DFT results

MnVTe3 [P2_1/m] was studied in r2SCAN+rVV10, where its elastic stiffness C44 equals 24.2 GPa, its elastic stiffness C55 equals 29.4 GPa, its elastic stiffness C66 equals 24.6 GPa, its elastic stiffness C15 equals 0.5 GPa, its elastic stiffness C25 equals 4.0 GPa and its elastic stiffness C35 equals 2.2 GPa.
KEuW2O8 [C2/c] was studied in r2SCAN, where its elastic stiffness C44 equals 54.5 GPa, its elastic stiffness C55 equals 50.1 GPa, its elastic stiffness C66 equals 42.9 GPa, its elastic stiffness C15 equals -1.6 GPa, its elastic stiffness C25 equals 10.8 GPa and its elastic stiffness C35 equals 21.2 GPa.
Within r2SCAN+rVV10, Co3IrTe8 [C2/m] is found to have an elastic stiffness C46 of 9.6 GPa.
Within r2SCAN, HfZn [Pm-3m] is found to have an elastic stiffness C11 of 161 GPa, an elastic stiffness C12 of 108 GPa and an elastic stiffness C44 of 89.1 GPa.
Within r2SCAN+rVV10, Sr2VS4 [Pnn2] is found to have an elastic stiffness C11 of 62.3 GPa, an elastic stiffness C12 of 28.2 GPa, an elastic stiffness C13 of 36.7 GPa, an elastic stiffness C22 of 52.6 GPa, an elastic stiffness C23 of 19.2 GPa and an elastic stiffness C33 of 84.2 GPa.
Hf2Ni2Rh4C [I4/mmm] was studied in r2SCAN, where its elastic stiffness C11 equals 381 GPa, its elastic stiffness C12 equals 137 GPa, its elastic stiffness C13 equals 181 GPa, its elastic stiffness C33 equals 334 GPa, its elastic stiffness C44 equals 112 GPa and its elastic stiffness C66 equals 76.6 GPa.
Within r2SCAN, AgSb2O6 [C2/m] (remark: elastically unstable) is found to have an elastic stiffness C11 of 294 GPa, an elastic stiffness C12 of 130 GPa, an elastic stiffness C13 of 71.7 GPa, an elastic stiffness C22 of 244 GPa, an elastic stiffness C23 of 58.2 GPa and an elastic stiffness C33 of 126 GPa.
Within r2SCAN, Cu4Au3Zn2 [P-1] is found to have an elastic stiffness C44 of 30.1 GPa, an elastic stiffness C55 of 26.8 GPa, an elastic stiffness C66 of 45.6 GPa, an elastic stiffness C14 of 3.7 GPa, an elastic stiffness C15 of -19.2 GPa and an elastic stiffness C16 of 2.1 GPa.
Within r2SCAN, BiRuS [P2_1/c] is found to have an elastic stiffness C11 of 225 GPa, an elastic stiffness C12 of 74.7 GPa, an elastic stiffness C13 of 68.7 GPa, an elastic stiffness C22 of 270 GPa, an elastic stiffness C23 of 60.4 GPa and an elastic stiffness C33 of 238 GPa.
CrHfTe4 [P2/m] was studied in r2SCAN+rVV10, where its elastic stiffness C11 equals 71.7 GPa, its elastic stiffness C12 equals 16.9 GPa, its elastic stiffness C13 equals 22.2 GPa, its elastic stiffness C22 equals 79.8 GPa, its elastic stiffness C23 equals 20.8 GPa and its elastic stiffness C33 equals 36.9 GPa.
PdAu2Bi [Pmmn] was studied in r2SCAN, where its elastic stiffness C11 equals 158 GPa, its elastic stiffness C12 equals 103 GPa, its elastic stiffness C13 equals 102 GPa, its elastic stiffness C22 equals 171 GPa, its elastic stiffness C23 equals 96.8 GPa and its elastic stiffness C33 equals 103 GPa.
Within r2SCAN, TaNb6Ru [I4/mmm] is found to have an elastic stiffness C11 of 268 GPa, an elastic stiffness C12 of 180 GPa, an elastic stiffness C13 of 142 GPa, an elastic stiffness C33 of 299 GPa, an elastic stiffness C44 of 46.1 GPa and an elastic stiffness C66 of 92.2 GPa.